DFT results

1. γ-PdCl₂, 2D form, N = 2 layers: rVV10 harmonic mean of the directional hole effective masses 1.405 m_e
2. Fe₁₁Ge₅ [Pm3̄m, no. 221], Fe_Ge⁰ center (site 2 of 3), cell size N_atoms = 32: DFT-PBEsol DOS within ~0.4 eV of E_F 0.962 states/eV per atom, spin polarisation near the Fermi level 8.74 %, net magnetic moment of the simulation cell (spin only) 34.86 μB, maximum local spin moment 2.662 μB
3. AgFeRh4AlGa [I-4m2]: DFT-HSE06 magnetic moment per atom 0.6 μ_B/atom
4. cubic Rb₃Bi (110) [Fm3̄m, no. 225], thickness t = 12.6 Å: DFT-HSE06 calculated VBM–CBM gap 0.3 eV
5. Ti12ZnSn3 [Im-3m]: MACE-MPA-0 (machine-learned potential) G_VRH 36.67 GPa, Hill Young's modulus E_H 98.90 GPa, highest Gamma-point phonon wavenumber of the calculated cell 200.8 cm^-1, E_mix (ref. Ti₃Sn and Ti₃Zn, both Pm3̄m) 4.062 meV/atom, ν_H 0.348
6. Ta₂CrC₃ [P3̄m1, no. 164], Cr_Ta⁰ center (site 1 of 3), 48-atom supercell, referenced to the pure elements: DFT-r2SCAN energy of formation 1.8 eV
7. Ni₂Si (010) [Pmmn, no. 59], thickness t = 5.6 Å: DFT-HSE06 DOS within ~0.2 eV of E_F 0.317 states/eV per atom
8. InSbTe2S [Cm]: r2SCAN+D3(BJ)-ATM mean atomic volume 30 Å^3/atom
9. Mg4Au2Ag3 [P-3m1], Cd substituting for Ag (14-fold site), 1 in 12: DFT-r2SCAN lattice parameter along the a axis 4.620 Å, c 8.695 Å, mean distance between the dopant and its 14 nearest neighbours 3.092 Å, relative change in volume per atom 0.697 %
10. SrHN [I4mm, no. 107]: optB88-vdW calculated VBM–CBM gap 1.7 eV
11. Mg₅MnPt₆ (001) [Immm, no. 71], thickness t = 12.4 Å: DFT-PBEsol calculated VBM–CBM gap 0.0 eV
12. Ga₃N₂P [P31m, no. 157]: DFT-r2SCAN lattice parameter along the a axis 5.907 Å, c 5.585 Å, density 5.277 g/cm3, mean nearest-neighbor separation 2.022 Å, smallest interatomic separation 1.924 Å